Calculated properties

compound; symmetry; functional; lowest zone-centre optic mode frequency (negative when imaginary) [cm⁻¹]
CaYRhGa; Amm2; PET-OMAD-S (machine-learned potential); 104.3
CrPdAs; Pnma; PBEsol; 51.21
Pt5PdCu4; P4/mmm; MACE-MPA-0 (machine-learned potential); 40.64
Ta₄W₃; Cm; PET-OMAD-S (machine-learned potential); 98.39
ordered Sn₀.₄Ge₀.₆Se₀.₂Te₀.₈; Imm2; PET-OMat-S (machine-learned potential); -63.93
Pd₄Ge; Cmmm; PBEsol; 105.9
TeAsI; P21/m; MACE-MPA-0+D3(BJ) (machine-learned potential); 51.78
LaRh2NiGa4; R-3m; PET-OMat-S (machine-learned potential); 75.07
HfCrFeAl; F-43m; PBEsol; 213.9
CrWCN; P3m1; MACE-MPA-0 (machine-learned potential); 133.4
SrRhZn; Pnma; PBEsol; 50.32
Ti₄SnN₂O; P6̄m2; SevenNet-l3i5 (machine-learned potential); 74.31
Ti3TaC2N2; R-3m; SevenNet-l3i5 (machine-learned potential); 114.9
KMnVF6; P312; SevenNet-0 (machine-learned potential); 88.87
CoRuP₂; P2₁/m; PBEsol; 127.4
NbPd; P4/mmm; PBEsol; 146.8
SrCa₂O₃; P3̄m1; LDA; 126.4
Ba₂NiGe; R3m; PBEsol; 58.32
ScTi4In5; P4/mmm; PBEsol; 50.63
AgCu₄Al₃; P3m1; PBEsol; 40.69
NbRh2Al3; P4/mmm; PBEsol; 115.3
Na₂CdSiSe₄; I4̄2m; PBEsol; 55.45
Li2HgSiSe4; I-42m; PBEsol; 39.07
Ca4YSe5; I4/mmm; PET-MAD-S 1.6 (machine-learned potential); 50.48